| Crystal | Symmetry | System | Functional | Remark | Surface energy [J/m^2] |
|---|---|---|---|---|---|
| tetragonal WGeSi | P4/mmm | (1 1 0) slab, d_slab = 9.2 Å | DFT (PBE) | doubtful: it includes the strain energy of another functional's geometry | 1.91 |
| Heusler GaPd2Li | - | (1 1 0) slab, d_slab = 4.2 Å | PET-MAD-S 1.6 (machine-learned potential) | - | 1.14 |
| hexagonal TaSiC2 | P63mc | (10-10) slab, d_slab = 13.9 Å | PET-OMat-S (machine-learned potential) | - | 1.37 |
| Al2PAs | R3m | (11-20) surface, 13.8 Å film | SevenNet-l3i5 (machine-learned potential) | - | 0.75 |
| ε-SnAg3 | - | (1 0 0) slab, d_slab = 7.3 Å | PET-OMat-S (machine-learned potential) | - | 0.55 |
| InAlN2 | Pna21 | (010) surface, 6.6 Å film | DFT (r2SCAN) | doubtful: it includes the strain energy of another functional's geometry | 1.94 |
| NiAs-type CrTe | - | (11-20) slab, d_slab = 4.0 Å | DFT (LDA) | doubtful: it includes the strain energy of another functional's geometry | 0.55 |
| monoclinic Al6MoTi | C2/m | (0 1 0) slab, d_slab = 7.6 Å | DFT (LDA) | doubtful: it includes the strain energy of another functional's geometry | 2.12 |
| orthorhombic W3GeSi5 | Fmm2 | (0 1 0) slab, d_slab = 13.8 Å | DFT (r2SCAN) | doubtful: it includes the strain energy of another functional's geometry | 2.48 |
| Bi2Te3-type In2Te3 | - | (11-20) slab, d_slab = 4.3 Å | DFT (PBEsol) | - | 0.25 |
| BaMnAu2 | P4/mmm | (110) surface, 9.7 Å film | rVV10 | doubtful: it includes the strain energy of another functional's geometry | 0.42 |
| trigonal NiFeMn | P3m1 | (11-20) slab, d_slab = 3.6 Å | MEAM (force field) | - | 1.94 |
| orthorhombic Pd2CoHf3Ge3 | Amm2 | (0 1 0) slab, d_slab = 11.8 Å | DFT (LDA) | doubtful: it includes the strain energy of another functional's geometry | 2.43 |
| HfZr2N3 | I4/mmm | (001) surface, 6.9 Å film | rev-vdW-DF2 | - | 1.87 |
| Cs2PtI6 | Fm-3m | (111) surface, 13.0 Å film | DFT (r2SCAN) | - | 0.08 |
| MgCdS2 | P3m1 | (11-20) surface, 6.1 Å film | PET-OMAD-S (machine-learned potential) | - | 0.50 |